SevenNet-0 (machine-learned potential) run on CuMgO2 (No. 187) (remark: doubtful: it includes the strain energy of another functional's geometry) finished: heat of formation = -1.33 eV/atom
MACE-MPA-0 (machine-learned potential) run on ordered Ga0.5In0.5P0.5Sb0.5 (No. 25) finished: heat of formation = -0.18 eV/atom
PBEsol run on Li3Co2NbO6 (No. 12) finished: heat of formation = -1.83 eV/atom
PBE run on GeSiN2O (No. 4) finished: heat of formation = -1.09 eV/atom
PBE run on Li2AgF4 (No. 65) finished: heat of formation = -2.11 eV/atom
PBE run on Mn2PtNi9 (No. 123) finished: heat of formation = -0.09 eV/atom
PBE run on ordered Si0.1Ge0.9 (No. 160) finished: heat of formation = 0.01 eV/atom
MACE-MPA-0 (machine-learned potential) run on cupric oxide (CuO) (No. 194) finished: heat of formation = -0.50 eV/atom; vs observed: CuO (monoclinic, C2/c): formation enthalpy = -157.3 kJ/mol